Ge3Si (space group P21/m), (100) surface, 13.7 Å film, hydrogen-capped by LDA → EA 3.85 eV